DFT results

[r2SCAN+rVV10] orthorhombic perovskite bismuth indate (space group #33), (310) surface plane: specific surface energy = 1.07 J/m2
[DFT-r2SCAN] AgSbTe (space group Pnma), (100) surface: specific surface energy = 0.21 J/m2
[DFT-r2SCAN] CeHfNi2 (space group #38), (111) surface plane, spin polarization neglected: specific surface energy = 1.33 J/m2
[r2SCAN+U+rVV10] β-copper tetraborate, (010) surface plane: specific surface energy = 0.93 J/m2
[DFT-r2SCAN] Dy2O3 (space group P-3m1), (01-11) surface: specific surface energy = 1.08 J/m2
[r2SCAN+rVV10] Cs3Tb2Br9 (space group #167), (01-12) surface plane: specific surface energy = 0.16 J/m2
[DFT-PBEsol] Zr9O2N4 (space group P-3c1), (11-22) surface: specific surface energy = 2.18 J/m2
[DFT (LDA)] Hf2Pd2Au (space group #63), (110) surface plane: specific surface energy = 2.02 J/m2